formula, method, remark, result
Pnma NiGe(001) on P63/mmc MoSe2(0001), r2SCAN+rVV10, -, d_min (film–substrate) 2.61 angstrom; interfacial dipole shift 0.124 eV
"interface of Si0.875Sn0.125 with Si0.40625Ge0.59375, (001) orientation, at the in-plane lattice constant of Si0.25Ge0.75", HSE06 + spin-orbit coupling, -, barrier height for electrons going from the first layer to the second layer 0.242 eV; barrier height for holes going from the first layer to the second layer -0.151 eV; computed bandgap of the second layer 0.860 eV
lead (111)/dimolybdenum carbide (110) interface, r2SCAN+rVV10, -, interface separation energy 2.24 J m-2; interfacial work of adhesion (bounded above by 2γ of the metal) 0.931 J m-2; Young contact angle θY 0 °; metal–substrate distance 1.91 angstrom
film of tetragonal copper indium diselenide (101) on tetragonal Sr4P2O (110), r2SCAN+rVV10 with HSE06 band edges, -, barrier height for holes going from the film to the substrate -0.766 eV; barrier height for electrons going from the substrate to the film -1.93 eV
body-centered cubic niobium (110) deposited on hexagonal gallium(II) sulfide (0001), r2SCAN+rVV10, this method failed a lab check: work of separation, work of separation per unit area 1.77 J m-2
"interface of lanthanum scandate with LaIn0.25Y0.75O3, (001) orientation, at the in-plane lattice constant of LaInO3", a dielectric-dependent hybrid + spin-orbit coupling, -, barrier height for holes going from the first layer to the second layer 0.0541 eV; computed bandgap of the first layer 6.05 eV; computed bandgap of the second layer 6.30 eV
film of rhombohedral NaInS2 (10-14) on orthorhombic molybdenum trioxide (100), r2SCAN+rVV10 with HSE06 band edges, -, barrier height for holes going from the film to the substrate 2.66 eV; barrier height for electrons going from the substrate to the film 2.26 eV
tetragonal Zr9S2 (001) deposited on β-Li3Sb (100), r2SCAN+rVV10, -, d_min (film–substrate) 2.77 angstrom; interfacial dipole shift 2.11 eV
In0.125Ga0.875N/Al0.6875Ga0.3125N on GaN(0001), HSE06 + spin-orbit coupling, this method failed a lab check: barrier for holes, barrier height for holes going from the first layer to the second layer 0.530 eV
body-centered cubic lithium (110) deposited on orthorhombic LaRh (010), r2SCAN+rVV10, -, work of separation per unit area 1.08 J m-2; d_min (film–substrate) 2.82 angstrom; Φ(film) − Φ(substrate) 0.466 eV
rutile-type ruthenium dioxide (100) deposited on B1 cadmium oxide (100), r2SCAN+rVV10, -, d_min (film–substrate) 1.93 angstrom; interfacial dipole shift 1.31 eV
amorphous SiO2/HfO2 with an oxide layer of 50% Bi and 50% Ti, DFT (r2SCAN), a learned potential made the glass, threshold voltage shift -0.338 V; added thickness 2.81 angstrom; excess energy per cation over the crystalline oxide -0.184 eV
tetragonal Ti4O5 (101) deposited on cubic magnesium phosphide (110), r2SCAN+rVV10, this method failed a lab check: work of separation, work of separation per unit area 2.12 J m-2
"Imma BaAg2(112) on Pm-3m Sr3BiN(110), fit 2", r2SCAN+rVV10, this method failed a lab check: work of separation, work of separation per unit area 1.12 J m-2
tetragonal TaMoN (001) on defect chalcopyrite zinc aluminum telluride (100), r2SCAN+rVV10 with HSE06 band edges, this method failed a lab check: a barrier's change between two metals on one substrate, n-type SBH 1.47 eV; p-type SBH 0.729 eV
orthorhombic platinum digermanide (010) on rock-salt nickel oxide (100), r2SCAN+rVV10 with HSE06 band edges, this method failed a lab check: a barrier's change between two metals on one substrate, n-type SBH 1.95 eV; p-type SBH 2.68 eV